{"compound": "organosilicate glass (SiCOH) with one methyl group to three Si (modelled as Si30C10O55H30)", "system": "reaction Si-CH3 + HBr → Si-Br + CH4 of one molecule with one Si-CH3 bond, at one 1.83 Å bond picked as typical, with the attacked Si bonded to 3 O and 1 C, and the leaving C to 3 H and 1 Si at angles of 109°, 111° and 112° to the bond, in the product", "method": "r2SCAN+rVV10", "remark": "the glass is a bond-switching model", "net Bader charge of the silicon atom under attack [e]": 3.16, "Bader charge on the Br atom of the molecule [e]": -0.71}
{"compound": "tantalum hemicarbide (Ta2C)", "space_group": "P-3m1", "system": "interstitial Os", "method": "r2SCAN", "partial charge on osmium from Bader analysis [e]": -2.04, "local magnetic moment on Os [μ_B]": 0, "relaxation volume [Å³]": 23.6, "nearest Os–Ta separation [Å]": 2.42, "nearest Os–C separation [Å]": 2.52}